Computed values

Task: estimate the r2SCAN+D3(BJ) result for ZnSc3N [R-3c, no. 167] (remark: doubtful: it includes the strain energy of another functional's geometry).
Answer: ΔH_f -1.2 eV atom⁻¹

Q: What does PBEsol give for β-PtO2 [Pnnm]?
A: The ΔH_f is -0.6 eV atom⁻¹.
As measured, PtO2 (phase not stated) has a formation enthalpy of -133.3 kJ/mol.

Q: What does PBEsol give for Mg2Cu7Ca3 [R-3m, no. 166]?
A: The ΔH_f is -0.1 eV atom⁻¹.

Q: What does PBEsol give for PdIr4Sc5 [P4/mmm, no. 123]?
A: The ΔH_f is -1.0 eV atom⁻¹.

Task: estimate the LDA result for ordered Cd0.625Zn0.375S0.375Se0.625 [P3m1, no. 156] (remark: doubtful: it includes the strain energy of another functional's geometry).
Answer: ΔH_f -0.6 eV atom⁻¹

Q: What does r²SCAN give for Ru2Y [P6_3/mmc, no. 194]?
A: The ΔH_f is -0.3 eV atom⁻¹.

Q: What does PBEsol give for V3W5 [P4/mmm]?
A: The ΔH_f is -0.1 eV atom⁻¹.

Q: What does PBEsol give for Ni2PdPt3Si6 [Pmm2, no. 25]?
A: The ΔH_f is -0.6 eV atom⁻¹.

Task: estimate the r²SCAN result for LaRhNiSnSb [P4/nmm].
Answer: ΔH_f -0.8 eV atom⁻¹

Q: What does PBEsol give for HfGeSe4 [I4_1/a, no. 88]?
A: The ΔH_f is -0.6 eV atom⁻¹.

Task: estimate the MACE-MPA-0+D3(BJ) (machine-learned potential) result for ordered PbIn0.5Ga1.5O4 [R-3m, no. 166].
Answer: ΔH_f -1.7 eV atom⁻¹

Task: estimate the PET-OMat-S (machine-learned potential) result for MoRu5Co [P3m1].
Answer: ΔH_f 0.1 eV atom⁻¹